GGA-PBEsol gives Cl_Sc at the Σ11 (113)[1-10] symmetric tilt boundary in L1_2-ordered Al3Sc (solute coverage of one atom per 1.11 nm²) (remark: not checked against measurements; a lower, rearranged form isn't counted) a free-surface minus interface segregation energy per solute atom (Rice-Wang, negative = embrittling), with the most stable site on either fracture surface of -2.31 eV.
LDA predicts that a (001) superlattice of perovskite SrTiO3 and SrSnO3 (1 and 1 cation planes in turn, stress-free) (remark: not checked against measurements) has a relative energy ΔE referenced to 0.5 perovskite SrTiO3 and 0.5 perovskite SrSnO3 of 34.6 meV per formula unit.
rev-vdW-DF2 gives atomic Co adsorbed on Co/Si-terminated CoSi(100) precovered with 9.4 SiCl per nm² (1.17 nm² cell) a shortest adsorbate-to-substrate Co–Si bond distance of 2.21 Å and a shortest bond between an Co atom of the adsorbate and an Co atom of the surface of 2.60 Å.
PBE0-D3(BJ) gives the gas-phase reaction PH2(tBu) → PH(tBu) + H a bond-breaking enthalpy at 298 K of 328.4 kJ/mol and a reaction entropy ΔSr (298 K, 1 bar) of 119 J/(mol K).
HSE06 (partly with r2SCAN force constants) + T-matrix gives Sn on Ga's site in wurtzite GaN (P63mc) (charge +1) (remark: not checked against measurements; the defect's scattering is probably a little low; a weak resonance can come from the cell's size) a ν_res for phonon scattering of 3.9 THz.
rev-vdW-DF2//r2SCAN+rVV10 predicts that the reaction O-[C5H13O2Si]* + Hf(MeCp)2Me(OMe) → O-Hf(MeCp)2(OMe)* + [C5H13O2Si]Me* (Hf(MeCp)2Me(OMe) = methoxo(methyl)bis(methylcyclopentadienyl)hafnium) at a full inhibitor layer of trimethoxy(propyl)silane (bound by Si(nPr)(OMe)3 + H* → SiC5H13O2* + CH4O; 2.5 per nm²), less one molecule per cell, on amorphous HfO2 with 6.7 OH per nm² (1.19 nm² cell) (remark: not checked against measurements; a spectator ligand has slipped on or left its metal; one patch of a glass that a learned potential made) has a ΔE_rxn (separated reactants → adsorbed products) of 0.27 eV.
rev-vdW-DF2 gives atomic H adsorbed on Ir(111) precovered with 7.8 O per nm² (1.03 nm² cell) a shortest adsorbate-to-substrate H–Ir bond distance of 1.60 Å.
PBE0-D3(BJ)//ωB97X-D3(BJ) gives gas-phase WHCl3 fragmenting into WHCl2 and atomic chlorine (remark: not checked against measurements) a bond dissociation energy (BDE) at 0 K of 4.28 eV.
rev-vdW-DF2 gives adsorbed cyclic CCCHCHCH on the NiSi(111) surface exposing both Ni and Si an adsorbate net charge from Bader charge analysis of -1.82 e, an adsorbate-induced work function change, one adsorbate per 1.16 nm² of -0.43 eV and an upper end of the adsorbate's harmonic vibrational spectrum of 3126 cm⁻¹.
LDA gives the tetragonal polymorph of HfO2 (P42/nmc) with cerium replacing 6.25% of the host cations (polar-phase (111) in-plane lattice, ε∥ = -2%, this phase in its lowest-energy epitaxial orientation, single quasirandom Hf30Ce2O64 supercell) (remark: the same calculation in r2SCAN+rVV10 missed its lab check; the tetragonal cell is distorted, and is tetragonal only on average) a total energy difference with respect to the Pca2_1 ferroelectric film of 23.3 meV per formula unit.
r2SCAN+rVV10//rev-vdW-DF2 gives the elementary step Al(CH3)3Cl* → Al(CH3)2Cl* + CH3* on CoAl(110) with mixed Al/Co termination (remark: this method puts whole depositions too far uphill; the slab's lower magnetic state isn't used) a surface reaction energy ΔE, each adsorbate in its own cell of -1.18 eV.
GGA-PBEsol gives a single copper adatom on copper (111) with a quarter-monolayer sulfur coverage (remark: the same calculation in r2SCAN+rVV10 missed its lab check on metal adatoms; the added element's arrangement is assumed) an adsorption energy referenced to the isolated gas-phase atom (negative if bound) of -3.876 eV.
r²SCAN gives a Ga atom (bonded to 4 O; 3.16 Å from the defect) at an O vacancy (charge +2; the missing O was bonded to 2 In and 1 Ga; nearest metals In at 2.4 Å, Ga at 2.6 Å, Ga at 2.8 Å, In at 3.0 Å and Ga at 3.2 Å) in amorphous In-Ga-Zn oxide (In:Ga:Zn = 1:2:1) (remark: not checked against measurements; a learned potential made the glass; without the cell's charged background, about 0.2 eV higher per unit of positive charge; with the core hole its sign may differ) an initial-state Ga 1s core-level shift (CLS) from the mean Ga binding energy in the defect-free film of -0.12 eV and an initial-state Ga 1s core-level shift (CLS) from the same atom's binding energy in the pristine structure of 0.10 eV.
HSE06 on r2SCAN geometries gives a Ga atom (with a share of the trapped electrons; neighbours O at 1.90, 1.95 and 2.06 Å; nearest metal Ga at 2.63 Å; 1.64 Å from the defect) at an O vacancy (charge 0; the missing O was bonded to 2 Ga; nearest metals Ga at 1.3 Å, Ga at 1.6 Å, Ga at 3.0 Å, Ga at 3.5 Å and Ga at 3.7 Å) in amorphous Ga2O3 (remark: such values missed their lab check; a learned potential made the glass; includes a lasting rearrangement of the glass) a C_Q(⁷¹Ga) of 28.7 MHz and a quadrupolar asymmetry parameter ηQ of 0.85.
r2SCAN+rVV10 gives HBr on Co(0001) with every fcc hollow filled by H (molecularly adsorbed at 1.19 per nm²) a shortest nonbonded distance from H of the adsorbed species to Co of the substrate surface of 3.08 Å and a largest change in Br-H bond length on adsorption of 0.007 Å.
r2SCAN+rVV10 predicts that an O atom (in C4H10O3P; bonded to H and P) of reacted BuPO3H2 (split into C4H10O3P (on Si) and H (on O)) on SiO2 (amorphous, dried, strained and exposed Si, free OH: 1.4/nm²) (surface coverage 0.69 nm⁻²) (remark: one small patch, and a learned potential made the glass; the surface is metastable, as it has a lower form; other products may be lower) has an oxygen–hydrogen bond length of 0.97 Å, an oxygen–phosphorus bond length of 1.59 Å and a perpendicular height above the outermost heavy atom of the adsorbate-free substrate of 1.6 Å.